Task: estimate the PET-OMAD-S (machine-learned potential) result for Ru<sub>3</sub>WO<sub>8</sub> (C2/m, No. 12).
Answer: Hill shear modulus 101.6 GPa, VRH Young's modulus 269.8 GPa, Poisson's ratio (Hill) 0.328, polycrystalline longitudinal sound velocity 7.025 km s⁻¹, polycrystalline shear wave velocity 3.553 km s⁻¹ and Debye temperature Θ<sub>D</sub> from the average sound velocity 540.2 K

Task: estimate the PET-OMat-S (machine-learned potential) result for Pt<sub>2</sub>Co<sub>3</sub>Mn<sub>3</sub> (P4mm, No. 99) (remark: not the ground state).
Answer: Hill shear modulus 70.89 GPa, VRH Young's modulus 183.5 GPa, elastic stiffness c11 205.7 GPa, elastic stiffness c12 117.1 GPa, elastic stiffness c13 119.6 GPa and elastic stiffness c33 213.7 GPa

Q: What does PET-OMat-S (machine-learned potential) give for Cd2Zn3S4Se (R3m)?
A: The Hill shear modulus is 22.62 GPa, the VRH Young's modulus is 60.05 GPa, the elastic stiffness c11 is 87.20 GPa, the elastic stiffness c12 is 41.93 GPa, the elastic stiffness c13 is 37.65 GPa and the elastic stiffness c33 is 114.9 GPa.

Task: estimate the SevenNet-0 (machine-learned potential) result for InCu<sub>2</sub>ScO<sub>4</sub> (P2/m, No. 10).
Answer: Hill shear modulus 31.94 GPa, VRH Young's modulus 88.56 GPa, Poisson's ratio (Hill) 0.386, polycrystalline longitudinal sound velocity 5.691 km s⁻¹, polycrystalline shear wave velocity 2.450 km s⁻¹ and Debye temperature Θ<sub>D</sub> from the average sound velocity 344.5 K

Q: What does MACE-MPA-0 (machine-learned potential) give for Ta2VN3 (P-62m)?
A: The Hill shear modulus is 45.60 GPa, the VRH Young's modulus is 131.8 GPa, the elastic stiffness c11 is 434.4 GPa, the elastic stiffness c12 is 418.4 GPa, the elastic stiffness c13 is 315.3 GPa and the elastic stiffness c33 is 669.5 GPa.

Q: What does PET-OMat-S (machine-learned potential) give for Ta3CP2 (R32)?
A: The Hill shear modulus is 106.4 GPa, the VRH Young's modulus is 275.1 GPa, the elastic stiffness c11 is 326.2 GPa, the elastic stiffness c12 is 144.5 GPa, the elastic stiffness c13 is 165.6 GPa and the elastic stiffness c33 is 404.9 GPa.

Task: estimate the SevenNet-l3i5 (machine-learned potential) result for ordered Mg<sub>0.5</sub>Cd<sub>0.25</sub>Zn<sub>0.25</sub>O (P4mm, No. 99).
Answer: Hill shear modulus 46.76 GPa, VRH Young's modulus 125.2 GPa, elastic stiffness c11 256.3 GPa, elastic stiffness c12 90.37 GPa, elastic stiffness c13 116.5 GPa and elastic stiffness c33 116.5 GPa

Q: What does PET-OMat-S (machine-learned potential) give for TaLi<sub>2</sub>AsO<sub>6</sub> (R-3, No. 148)?
A: The Hill shear modulus is 112.4 GPa, the VRH Young's modulus is 273.6 GPa, the elastic stiffness c11 is 293.2 GPa, the elastic stiffness c12 is 52.64 GPa, the elastic stiffness c13 is 115.4 GPa and the elastic stiffness c33 is 305.0 GPa.

Task: estimate the MACE-MPA-0+D3(BJ) (machine-learned potential) result for Ge<sub>2</sub>CO<sub>2</sub> (I-4m2, No. 119).
Answer: Hill shear modulus 58.40 GPa, VRH Young's modulus 146.5 GPa, elastic stiffness c11 287.0 GPa, elastic stiffness c12 33.17 GPa, elastic stiffness c13 60.38 GPa and elastic stiffness c33 101.3 GPa

Q: What does DFT-PBEsol give for PbSn<sub>2</sub>Si<sub>5</sub> (P-42m, No. 111) (remark: doubtful: differences from other cells or methods may come from unequal k-meshes, smearings or other settings)?
A: The Hill shear modulus is 38.52 GPa, the VRH Young's modulus is 96.27 GPa, the elastic stiffness c11 is 101.1 GPa, the elastic stiffness c12 is 44.84 GPa, the elastic stiffness c13 is 46.07 GPa and the elastic stiffness c33 is 100.8 GPa.

Q: What does DFT-PBEsol give for Cs2LiGaCl6 (Fm-3m)?
A: The Hill shear modulus is 13.57 GPa, the VRH Young's modulus is 34.59 GPa, the elastic stiffness c11 is 37.55 GPa, the elastic stiffness c12 is 19.59 GPa and the elastic stiffness c44 is 17.89 GPa.

Q: What does PET-OMat-S (machine-learned potential) give for In6PAs5 (P3m1)?
A: The Hill shear modulus is 26.64 GPa, the VRH Young's modulus is 67.78 GPa, the elastic stiffness c11 is 90.17 GPa, the elastic stiffness c12 is 31.84 GPa, the elastic stiffness c13 is 26.01 GPa and the elastic stiffness c33 is 97.78 GPa.

Q: What does PET-OMat-S (machine-learned potential) give for Li2FeCuO4 (I-4m2)?
A: The Hill shear modulus is 81.29 GPa, the VRH Young's modulus is 202.0 GPa, the elastic stiffness c11 is 255.5 GPa, the elastic stiffness c12 is 96.08 GPa, the elastic stiffness c13 is 79.79 GPa and the elastic stiffness c33 is 178.2 GPa.

Task: estimate the DFT (LDA) result for ordered HgSe<sub>0.5</sub>Te<sub>0.5</sub> (P3m1, No. 156) (remark: doubtful).
Answer: Hill shear modulus 13.07 GPa, VRH Young's modulus 36.09 GPa, elastic stiffness c11 67.60 GPa, elastic stiffness c12 45.61 GPa, elastic stiffness c13 35.47 GPa and elastic stiffness c33 84.10 GPa

Task: estimate the SevenNet-0 (machine-learned potential) result for ordered In<sub>0.5</sub>Ga<sub>0.5</sub>Sb (F-43m, No. 216).
Answer: Hill shear modulus 12.81 GPa, VRH Young's modulus 34.36 GPa, highest phonon frequency at q = 0 for the cell used in the calculation 169.4 cm^-1, relative energy vs. P-4m2 ordering 3.585 meV atom⁻¹, Poisson's ratio (Hill) 0.342 and hardness (Vickers, empirical estimate) 1.934 GPa

Q: What does MACE-MPA-0 (machine-learned potential) give for Ge3Sn (P-6m2)?
A: The Hill shear modulus is 28.01 GPa, the VRH Young's modulus is 72.74 GPa, the elastic stiffness c11 is 101.2 GPa, the elastic stiffness c12 is 45.96 GPa, the elastic stiffness c13 is 34.73 GPa and the elastic stiffness c33 is 108.5 GPa.